β-Si3N4(0001) with 6.0 OH and 6.0 NH per nm², band of the Si-O stretch of OH bonded to Si (mixed with the antisymmetric Si-N stretch of NH bonded to two Si; the lower in wavenumber of 2 such; 6 modes per cell), 1.5 nm² cell by GGA-PBEsol -> d_avg of the bonds involved in the stretching mode 1.638 Å
elemental ruthenium (Fm-3m, cubic), (111)[11-2] shear with a fixed superimposed hydrostatic pressure of 8 GPa, other stresses relaxed to their hydrostatic values, stress and strain in excess of the hydrostatic preload by r²SCAN -> minimum acoustic wave modulus ρv_min² (7% shear strain) 139.2 GPa
isolated Fe adatom at the A-type step (square microfacet) of Ag(111) by transition-state theory on PBEsol with r2SCAN+rVV10's prefactor (remark: the same calculation in r2SCAN+rVV10 missed its lab check on barriers) -> terrace hopping rate per path at 25 °C 7.7e+10 s⁻¹
nickel disilicide (Fm-3m, cubic), lithium-for-nickel substitution (LiNi) by PBEsol on r2SCAN geometries (remark: not checked against measurements) -> Li impurity formation energy, referenced to bulk Li and bulk Ni 2.61 eV
zinc-blende cadmium(II) telluride (F-43m, cubic), hydrogen–silver defect pair (Hᵢ–Ag_Cd), charge 0, C3v symmetry, local vibrational mode: the highest of 2, mainly a stretch of Te-H by r²SCAN -> H→D isotope shift of the defect's harmonic vibrational frequency -506.0 cm⁻¹, H/D wavenumber ratio in the harmonic approximation on deuteration of the defect 1.408
polar orthorhombic (Pca21) Hf0.5Zr0.5O2 with Mg on 6.25% of the cation sites and compensating vacancies on 3.12% of the O sites, (001) film at 0% biaxial strain, one quasi-random Hf15Zr15Mg2O62 cell by r2SCAN+rVV10 -> mean bond length around Mg 2.075 Å
an O vacancy with added S near the interface of amorphous Al2O3 on amorphous InGaZnO4, 0.4 Å into the amorphous Al2O3 from interface 2 by TASK (remark: one site in one model; a metastable level in HSE06; the defect moves or rebonds away from this site; includes a wider rearrangement of the stack; an unsure charge correction; its depth differs with its charge; the same calculation in HSE06 missed its lab check) -> ε(+6/+4) − E_VBM, a-InGaZnO₄ 0.97 eV
gaseous Ni(CO)2(thf), name: dicarbonyl(tetrahydrofuran)nickel by G0W0@ωB97X-D3(BJ)//ωB97X-D3(BJ) (remark: not checked against measurements) -> electron binding energy of occupied level 19, numbered downward from the highest with degenerate levels taken together 20.6 eV, electron binding energy of occupied level 20, numbered downward from the highest with degenerate levels taken together 20.6 eV, electron binding energy of occupied level 21, numbered downward from the highest with degenerate levels taken together 24.6 eV, electron binding energy of occupied level 22, numbered downward from the highest with degenerate levels taken together 25.8 eV, electron binding energy of occupied level 23, numbered downward from the highest with degenerate levels taken together 32.7 eV, electron binding energy of occupied level 24, numbered downward from the highest with degenerate levels taken together 33.7 eV
ordered Sc₀.₁₂₅Al₀.₈₇₅N (Cm, monoclinic), rhenium-for-aluminum substitution (ReAl), chemically ordered alloy, 2a site, 4 N neighbors, mean bond length 1.91 Å by HSE -> PL FWHM (300 K, electron capture, initial charge +2) 0.58 eV
non-crystalline In-Zn oxide of metal composition In:Zn = 5:1, O atom (bonded to 4 In; 3.11 Å from the defect) at interstitial H (charge +1; as a hydroxyl; nearest metals In at 2.6 Å, In at 2.7 Å, In at 2.8 Å, In at 2.9 Å and In at 3.1 Å) by r²SCAN (remark: not checked against measurements; a learned potential made the glass; without the cell's charged background, about 0.2 eV higher per unit of positive charge; with the core hole its sign may differ) -> ΔE_B(O 1s, initial state) with respect to the pristine-film O average 0.12 eV, initial-state contribution to the O 1s binding energy shift, referenced to the same atom with no defect present 0.04 eV
the reaction Ru(acac)2* → Ru(acac)* + acac* on Al-terminated RuAl(100) precovered with 7.4 Al per nm², 1.61 nm² cell, acac: acetylacetonate by rev-vdW-DF2 (remark: this method missed its lab check on clean surfaces' barriers; the clean surface was searched harder than the layer; it binds differently on the clean surface; the clean surface's cell may differ in width) -> transition-state destabilization relative to the clean surface, both energies referenced to the gas (positive = less stable) -0.51 eV
non-crystalline Ga-Zn oxide of metal composition Ga:Zn = 2:1, O atom (bonded to 2 Ga and 1 Zn at 1.83 to 2.02 Å), defect-free, melt-quenched sample 6 by HSE06 on r2SCAN geometries (remark: such values missed their lab check; a learned potential made the glass) -> ¹⁷O QCC (C_Q) 6.34 MHz